Task: estimate the r2SCAN result for an In atom (bonded to 6 O; 3.18 Å from the defect) at interstitial H (charge +1; as a hydroxyl; nearest metals Zn at 2.4 Å, In at 2.6 Å, Ga at 2.6 Å, In at 2.8 Å and In at 2.9 Å) in a-InGaZnO4 (cooling rate 270 K/ps) (remark: not checked against measurements; a learned potential made the glass; without the cell's charged background, about 0.2 eV higher per unit of positive charge; with the core hole its sign may differ).
Answer: initial-state In 1s core-level binding energy shift relative to the In average in the defect-free film 0.05 eV and In 1s binding energy shift without final-state effects, relative to the same atom in the absence of the defect 0.32 eV